Formula  Symmetry  Case  Method  Remark  Result
cubic Ag₂LiGe  Fm3̄m  -  DFT-PBEsol  not checked against measurements  ρ₀ × λ, isotropic constant electron mean free path 11.7 ×10⁻¹⁶ Ω m²
monoclinic ZrO2  P21/c  interstitial Zr, charge +3, spin 1/2, about C1 symmetry, nucleus: Zr with 7 O at 2.01 to 2.26 Å, 2.96 Å from the atom with the most spin  DFT-HSE06  -  spin-up minus spin-down electron count in the atom's Voronoi cell 0.025 electrons; PAW-sphere s spin population of the atom 0.002 electrons; d-orbital spin population in the atom's PAW sphere 0.017 electrons
amorphous InGaZnO_x (In/Ga/Zn molar ratio 2/1/2)  -  O atom (neighbours Ga at 1.86 Å (which has 5 O), Zn at 1.96 Å (4 O), In at 2.02 Å (5 O); 2.5 Å from the defect) at interstitial H (charge -1; as H on metal; nearest metals Zn at 1.7 Å, Zn at 1.7 Å, In at 2.7 Å, In at 3.2 Å and Zn at 3.4 Å)  LAK ΔSCF on r²SCAN geometries  not checked against measurements; a learned potential made the glass; usually not the lowest form at this charge; without the cell's charged background, about 0.2 eV higher per unit of positive charge  ΔBE(O 1s) relative to the O mean in the defect-free film -0.86 eV
zinc-blende boron nitride  -  fluorine interstitial defect (Fᵢ)  DFT-r2SCAN  -  F–B nearest-neighbour bond length for charge +1 1.37 Å; F–B nearest-neighbour bond length for charge 0 1.30 Å
reaction Ru(PhEt)(chd)* + O* → Ru(chd)* + cyclo[C(CH2CH3)CH(O)CHCHCHCH]* on Ru(10-15)  -  PhEt: ethylbenzene, chd: 1,3-cyclohexadiene  optB88-vdW//rev-vdW-DF2  the same calculation in rev-vdW-DF2 missed its lab check; a bond is so stretched that an adsorbate may be little more than its pieces; the saddle is only one stage's, and another may be higher; the barrier may be far too high, as the path may not begin at the reactant's lowest pose; the path may not begin at the reactant's pose; DFT didn't follow the whole path  activation energy E_a (reference: reactants adsorbed separately) 2.51 eV
amorphous SiO2 with 4.1 OH per nm²  -  reaction O-[C4H12NSi]* + HfCl4 → O-HfCl3* + [C4H12NSi]Cl at a full inhibitor layer of bis(dimethylamino)dimethylsilane (bound by SiMe2(NMe2)2 + H* → SiC4H12N* + C2H7N; 2.1 per nm²), 1.45 nm² cell, gas at 10 Pa  transition-state theory on HSE06-D3(BJ)//r²SCAN+rVV10  not checked against measurements; from a constrained structure, not a true saddle; one patch of a glass that a learned potential made; other bonds change too; the slab has a lower form; with estimated vibrations  log10 of the net rate per site in s⁻¹ at 150 °C, for this reaction in the absence of competing ones -4.7; log10 of the net rate per site in s⁻¹ at 250 °C, for this reaction in the absence of competing ones -4.0; log10 of the net rate per site in s⁻¹ at 350 °C, for this reaction in the absence of competing ones -3.5
melt-quenched amorphous InGaZnO₄ (quench rate 3 K/ps)  -  O atom (bonded to 1 In and 2 Ga; 3.56 Å from the defect) at an O vacancy holding one H (charge -1; as H on metal; the missing O was bonded to 1 In, 1 Ga and 2 Zn; nearest metals Zn at 1.6 Å, Zn at 1.9 Å, Ga at 2.2 Å, In at 2.6 Å and Ga at 3.0 Å)  DFT-r2SCAN  not checked against measurements; a learned potential made the glass; metals trap two of the electrons, and in HSE06 such forms are almost never as stable as charge +1; without the cell's charged background, about 0.2 eV higher per unit of positive charge; with the core hole its sign may differ  O 1s binding energy shift without final-state effects, relative to the O average in the defect-free film 0.09 eV; change in the atom's initial-state O 1s binding energy on introducing the defect -0.16 eV
bare W(110) slab  -  reaction HfCp2Cl2 → C10H9Cl2Hf* + H* (by C-H scission; HfCp2Cl2 = dichlorobis(cyclopentadienyl)hafnium) at a full inhibitor layer of (dimethylamino)trimethylsilane (bound by SiMe3(NMe2) → SiC5H14N* + ½ H2; 2.0 per nm²), in-plane cell area 1.48 nm²  r²SCAN+rVV10  the inhibitors move aside, over an unknown barrier  reacting C–H bond distance at the saddle point 1.55 Å; reacting H–W bond distance at the saddle point 1.84 Å; reacting C–W bond distance at the saddle point 2.54 Å
SiO2 on the polar faces of 4H-SiC  -  Si atom (bonded to 3 O at 1.62 to 1.68 Å and 1 C at 1.85 Å; 2.6 Å from the defect's centre; 0.9 Å into the amorphous SiO2 from the interface at the C face (000-1) of 4H-SiC) at an O vacancy (charge -1; spin moment 1 μB; 1.7 Å into the amorphous SiO2 from the interface at the C face (000-1) of 4H-SiC) in a stack  r²SCAN ΔSCF on HSE06 geometries  atoms' shifts narrowly missed their lab check; one small model of the interface; the mean of any spin-split line; the frozen core made Si's shifts 12% too large in test molecules; includes this model's interface dipole  Si 2p XPS peak shift toward higher binding energy relative to the mean line inside defect-free 4H-SiC 1.30 eV
the gas-phase dissociative electron attachment e⁻ + PtOF2 → PtF2 + O⁻  -  -  PBE0-D3(BJ)//ωB97X-D3(BJ)  not checked against measurements  0 K thermochemical limit for the reaction 1.11 eV
the reactant complex of the gas-phase protolysis ScCl3 + HI → ScCl2I + HCl  -  singlet  PBE0-D3(BJ)//ωB97X-D3(BJ)  not checked against measurements  H − H(separated reactants) at 298 K -56.6 kJ/mol
cubic titanium nitride  Fm3̄m  isolated 0.64 nm thick (100) slab, thickness: 3 atomic layers, adsorbate: H (ordered, top side only), coverage: 5.6 atoms/nm²  DFT-r2SCAN  the adsorbed layer is unstable against desorbing as molecules  Fermi-level DOS normalized per conductor atom 0.336 states/(eV atom)
reaction NiCl* → Ni* + Cl* on the Ni/Si-terminated NiSi(111) surface  -  -  RPBE//rev-vdW-DF2  the saddle has no imaginary mode on a rigid slab; the surface itself rearranges; the barrier may be too low, as DFT didn't follow the whole path  forward activation barrier from the adsorbed reactant 0.57 eV
first transition state in the aqueous cleavage of the Si-O bond of Si(OH)2(O⁻)-OSiH3 (a cluster model of SiO2 in an alkali) by water (helped by H3PO4)  -  3 further explicit waters, etchant at 1 mol/L, associative path; at this point: Si-O forms  ωB97M-V/SMD//B3LYP-D4  -  Si-O Wiberg bond order (bond to the leaving group) 0.64; central Si atomic charge (IAO) 1.89 e; intrinsic atomic orbital (IAO) charge of the departing oxygen -1.03 e; WBI of the forming Si–O bond 0.25
process TiCl₄(CO)(g) + e⁻ → TiCl₃(CO)(g) + Cl⁺(g) + 2e⁻  -  -  B2GP-PLYP-D3(BJ)//ωB97X-D3(BJ)  not checked against measurements  0 K thermochemical limit for the reaction 16.43 eV
clean, 2×1-reconstructed (001) face of silicon  -  band of the scissor of SiH2 bonded to Ge and Si (one mode per cell) at the reacting site after the step Si2H6(g) → Si2H5* + H* (at neighbouring atoms of two dimers in one row (bare Si and bare Ge)), 2.4 nm² per periodic cell  rev-vdW-DF2  not checked against measurements; the product may have lower forms  IR intensity per cell with the field normal to the surface 5.9 km/mol
the reaction Mo(OH)* + H* → Mo* + H2O* on Mo(110)  -  -  rev-vdW-DF2  this method missed its lab check; the saddle is only one stage's, and another may be higher; DFT didn't follow the whole path  activation energy E_a (reference: reactants adsorbed separately) 1.42 eV
transition state for the gas-phase protolysis reaction MoO₂Cl₂ + N₂H₄ → MoO₂(NH₂NH)Cl + HCl  -  on the singlet potential energy surface  ωB97X-D3(BJ)  -  absolute frequency of the imaginary mode 46 cm-1; Cl–H distance for the extra bond between the two reactants 2.02 Å; Mayer bond order (MBO) of the additional Cl–H bond linking the reactants 0.23; net charge of the first reactant fragment from Hirshfeld population analysis -0.37 e
a free-standing (001) film of 4 cation layers cut from polar orthorhombic (Pca21) Hf0.5Zr0.5O2  -  polar axis c, Hf and Zr in alternate planes, with 1 × (OH⁻ added on the positive face and H⁺ added on the negative face) per 26 Å² cell  r²SCAN+rVV10  not checked against measurements  interlayer spacing between cation layers 1 and 2 (numbered from the positively polarized surface) 2.426 Å; interlayer spacing between cation layers 2 and 3 (numbered from the positively polarized surface) 2.532 Å; interlayer spacing between cation layers 3 and 4 (numbered from the positively polarized surface) 2.487 Å
C₂H₂* → CHC* + H* on I-precovered Al/Ni-terminated NiAl(110) (3.2 I/nm²)  -  slab cell with a surface area of 0.94 nm²  r²SCAN+rVV10//rev-vdW-DF2  not checked against measurements  reaction energy relative to isolated adsorbed species, without coadsorbate interactions 0.46 eV
HfO2  Pca21  Si on Hf's site, charge +1, spin 1/2, about C1 symmetry, nucleus: Si with 6 O at 1.78 to 1.87 Å, part of the defect, 1.78 Å from the atom with the most spin  PBEsol on HSE06 geometries  the electron may be partly the host's own  spin-up minus spin-down electron count in the atom's Voronoi cell -0.009 electrons
clean (110) surface of rutile-phase TiO₂ following HCl adsorption to a coverage of 7.8 molecules/nm²  -  1.15 nm² slab cell  HSE06//r²SCAN+rVV10  a rebuilt layer, which a real surface needn't reach; sensitive to the slab's thickness  shift of the vacuum level from the unmodified surface, relative to the potential deep in the slab 1.41 eV
dissociation of adsorbed SiI₄ into SiI₃* and I* on Si-terminated t-MoSi₂(112) (tetragonal)  -  -  r²SCAN+rVV10//rev-vdW-DF2  not checked against measurements; an adsorbate has partly split  reaction energy relative to isolated adsorbed species, without coadsorbate interactions -0.68 eV
amorphous SiO_x (x = 1.5) in a supercell of composition Si₄₄O₆₆  -  reaction Si-Si + HF → Si-F + H-Si of one molecule with one Si-Si bond, at one 2.37 Å bond picked for a low product, with the attacked Si bonded to 3 O and 1 Si, and the leaving Si to 2 O and 2 Si at angles of 99°, 109° and 117° to the bond, at the transition state  r²SCAN+rVV10  the glass is a bond-switching model; other bonds change too  Bader charge on Si at the site of attack 2.99 e; leaving Si Bader charge 2.02 e; Bader charge q of the F from the incoming molecule -0.74 e; QTAIM charge of the transferred H atom -0.24 e
substrate-free 1L 2H-MoSe₂ with one Pt adatom  -  -  rev-vdW-DF2  such values missed their lab check  (0/−) charge transition level above the VBM 1.66 eV; (0/−) charge transition level below the CBM -0.17 eV; vacuum-referenced (0/-1) charge transition level -3.87 eV
non-polar orthorhombic (Pbcn) HfO2 with Ce on 12.5% of the cation sites, with the dopants filling adjacent cation planes in turn, normal to the polar phase's a axis  -  Hf₂₈Ce₄O₆₄ supercell, zero stress  HSE06 on r²SCAN+rVV10 geometries  not checked against measurements  energy above the polar orthorhombic phase (Pca2_1) 9.3 meV per formula unit
a-SiCN:H (39 at.% H, Si₃₆N₂₂C₂₈H₅₄)  -  reaction Si-N + CH3OH → Si-OCH3 + H-N of one molecule with one Si-N bond, at one 1.77 Å bond chosen for its low-energy transition state, attacked Si coordinated by 2 N and 2 C, leaving N by 1 H and 2 Si at 116° and 118° to that bond  rev-vdW-DF2 on r²SCAN+rVV10 geometries  barely checked against measurements; the glass is a bond-switching model; probably about 0.2 eV too low, to judge by coupled cluster on molecules; the attacked bond doesn't fully break  reaction barrier measured from the free molecule and the empty glass 0.39 eV; E_a (from the molecule's lowest state next to the bond) 0.94 eV
an O vacancy holding two H in amorphous In-Zn oxide (In:Zn = 5:1)  -  7 sampled sites that can trap electrons, Fermi level at the conduction band minimum  DFT-r2SCAN  a learned potential made the glass; not checked against measurements  fraction of sites for which q = +2 is the stable charge state 100 %
Re grown pseudomorphically on the clean MgO(100) surface  -  -  DFT-PBEsol  the same calculation in r2SCAN+rVV10 missed its lab check on wetting  formation energy per atom of monolayer 1 relative to the unstrained bulk metal (negative = wetting) 4.19 eV; differential formation energy per atom of monolayer 2 (reference: unstrained bulk metal) -1.57 eV; differential formation energy per atom of monolayer 3 (reference: unstrained bulk metal) 1.13 eV; change in surface energy on adding the first monolayer, relative to the bulk metal 7.63 J/m^2; E_b(1 ML) = (E_slab + N E_atom − E_ML/slab)/N 4.60 eV
Ni  Fm-3m  solute Cd on the (111) surface, unreconstructed, with the A step (close-packed, with a square microfacet), on the vicinal (557) surface with terraces 12.0 Å wide, one Cd per 7.3 Å of step  r²SCAN+rVV10 on rescaled PBEsol geometries  not checked against measurements  energy gain on moving from the preferred terrace site to the preferred step site (positive if more stable at the step) 0.44 eV; step energy change Δβ per unit length (Cd moved from terrace to step) -60 meV/Å; log10 enrichment factor of the preferred step site over the preferred terrace site from dilute-limit Boltzmann statistics at 25 °C 7.4; log10 enrichment factor of the preferred step site over the preferred terrace site from dilute-limit Boltzmann statistics at 200 °C 4.7; log10 enrichment factor of the preferred step site over the preferred terrace site from dilute-limit Boltzmann statistics at 400 °C 3.3
Ge dangling bond back-bonded to three O atoms near the GeO₂/Ge(001) interface  -  3.7 Å into the amorphous GeO2 from interface 2, total charge 0, reaction: Ge-H + HF → Ge-F + H2  HISS  one path at one site in one model; not checked against measurements  energy of the initial state with respect to a lone neutral passivated site and a free HF molecule -0.30 eV; transition-state energy relative to the isolated neutral passivated site and gas-phase HF 1.70 eV; relative energy of the final state (zero = neutral passivated site alone + HF gas) -0.25 eV; reaction energy at infinite separation of reactants and products -0.23 eV
polar Pca2₁ phase of HfO₂ with 12.5 cat.% Ti  -  (111) epitaxial film, -2% biaxial strain, alloy modeled by one Hf₂₈Ti₄O₆₄ SQS  r²SCAN+rVV10  -  average Bader charge of Ti 2.36 e; average Bader charge of Hf 2.72 e; average Bader charge of O -1.34 e